crystal & system & functional & remark & result \\
\hline
pristine W(100) & one impact of a neutral 8 eV He atom, incident along the normal, on a line that passes 0.81 Å from W at the top and 1.67 Å from W 1.5 Å below the top, slab at 0 K & r2SCAN molecular dynamics & not checked against measurements; one trajectory, not a mean & number of the slab's bonds left broken 0.00 \\
Si(100)-(2×1), with one Br on each dimer atom & one impact of a neutral 50 eV Ar atom, incident at 75° from the normal, on a line that passes 1.68 Å from Br 2.1 Å above the top and 0.29 Å from Br 2.1 Å above the top, slab at 0 K & r2SCAN molecular dynamics & not checked against measurements; one trajectory, not a mean & number of the slab's bonds left broken 0.00 \\
(0001) face of graphite & one impact of a neutral 5 eV Ar atom, incidence angle 60° from the surface normal, impact parameters 1.79 and 1.37 Å to two top-layer C atoms, slab at 0 K & RPBE molecular dynamics & not checked against measurements; the slab relaxed to another structure in this functional; one trajectory, not a mean & number of the slab's bonds left broken 0.00 \\
bare monoclinic HfO2(-111) & one impact of a neutral 50 eV Ar atom, incident along the normal, aimed at a point 0.1 Å from the highest atom, which is O, on a line that passes 0.10 Å from O at the top and 1.82 Å from Hf 0.9 Å below the top, slab at 0 K & r2SCAN molecular dynamics & not checked against measurements; one trajectory, not a mean & number of the slab's bonds left broken (between the atoms that remain, after relaxing) 3; number of new bonds in the slab (between the atoms that remain, after relaxing) 4 \\
bare Pt(111) & one impact of a neutral 6.8 eV Xe atom, incident at 30° from the normal, on a line that passes 1.00 Å from Pt at the top and 1.90 Å from Pt at the top, slab at 0 K & r2SCAN molecular dynamics & not checked against measurements; one trajectory, not a mean & number of the slab's bonds left broken 0.00 \\